DFT results

Calculations on IrCo₃ in Pm-3m, #221 with r²SCAN+DMFT at 600 K with a fixed double counting (remark: with mostly assumed scattering) yield a thermoelectric power factor S²σ of the paramagnetic phase at 600 K from DMFT of 0.0 μW/(cm K²) and a paramagnetic DMFT electronic thermal conductivity at 600 K of 75.2 W/(m K).

With r²SCAN+DMFT at 600 K, we obtain for 6H-perovskite Ru₂InBa₃O₉ (remark: sensitive to the assumed scattering) a thermoelectric power factor S²σ of the paramagnetic phase at 600 K from DMFT of 2.9 μW/(cm K²).

With r²SCAN+DMFT at 600 K with a fixed double counting, we obtain for L12 FePt3 in Pm-3m (remark: with mostly assumed scattering) a thermoelectric power factor S²σ of the paramagnetic phase at 600 K from DMFT of 4.3 μW/(cm K²) and a paramagnetic DMFT electronic thermal conductivity at 600 K of 36.3 W/(m K).

With r²SCAN+DMFT at 600 K with a fixed double counting, we obtain for Al₄Rh₃Fe in P4/mmm, #123 (remark: with mostly assumed scattering) a thermoelectric power factor S²σ of the paramagnetic phase at 600 K from DMFT of 12.6 μW/(cm K²).

Calculations on Ni₆FeTi in P4/mmm, #123 with r²SCAN+DMFT at 600 K with a fixed double counting (remark: sensitive to the assumed scattering) yield a thermoelectric power factor S²σ of the paramagnetic phase at 600 K from DMFT of 9.2 μW/(cm K²).

Calculations on CoNd₅Te₂ in Pbam, #55 with r²SCAN+DMFT at 600 K with a fixed double counting (remark: with mostly assumed scattering) yield a thermoelectric power factor S²σ of the paramagnetic phase at 600 K from DMFT of 0.1 μW/(cm K²) and a paramagnetic DMFT electronic thermal conductivity at 600 K of 12.0 W/(m K).

With r²SCAN+DMFT at 600 K with a fixed double counting, we obtain for MnPt5 in Cmmm (remark: with mostly assumed scattering) a thermoelectric power factor S²σ of the paramagnetic phase at 600 K from DMFT of 0.0 μW/(cm K²) and a paramagnetic DMFT electronic thermal conductivity at 600 K of 43.4 W/(m K).

With r²SCAN+DMFT at 600 K with a fixed double counting, we obtain for Cr₂CsTe₄ in P2/m, #10 (remark: with mostly assumed scattering) a thermoelectric power factor S²σ of the paramagnetic phase at 600 K from DMFT of 1.9 μW/(cm K²) and a paramagnetic DMFT electronic thermal conductivity at 600 K of 5.6 W/(m K).

Calculations on Heusler MnCo₂Si with r²SCAN+DMFT at 600 K with a fixed double counting yield a thermoelectric power factor S²σ of the paramagnetic phase at 600 K from DMFT of 3.7 μW/(cm K²).

With r²SCAN+DMFT at 600 K with a fixed double counting, we obtain for Fe3AlSi2 in P-3m1 (double counting: fixed, bands: r2scan, kelvin: 600) (remark: with mostly assumed scattering) a thermoelectric power factor S²σ of the paramagnetic phase at 600 K from DMFT of 71.9 μW/(cm K²) and a DMFT-calculated κel at 600 K of 49.8 W/(m K).

With r²SCAN+DMFT at 600 K with J = 1.6 eV and a fixed double counting, we obtain for CoMn₃Si₄ in R3, #146 (j: 1.6, double counting: fixed, bands: r2scan, kelvin: 600) a thermoelectric power factor S²σ of the paramagnetic phase at 600 K from DMFT of 0.1 μW/(cm K²).

With PBEsol+DMFT at 600 K with a fixed double counting, we obtain for L12 Ni₃Fe in Pm-3m, #221 (double counting: fixed, bands: pbesol, kelvin: 600) (remark: sensitive to the assumed scattering) a thermoelectric power factor S²σ of the paramagnetic phase at 600 K from DMFT of 11.9 μW/(cm K²).

With r²SCAN+DMFT at 600 K with a fixed double counting, we obtain for Fe3Ni13 in P-6m2 (remark: sensitive to the assumed scattering) a thermoelectric power factor S²σ of the paramagnetic phase at 600 K from DMFT of 13.1 μW/(cm K²).

Calculations on MnSrSb₂ in P4/nmm, #129 with r²SCAN+DMFT at 600 K with a fixed double counting (remark: with mostly assumed scattering, and sensitive to the k-mesh) yield a thermoelectric power factor S²σ of the paramagnetic phase at 600 K from DMFT of 4.3 μW/(cm K²).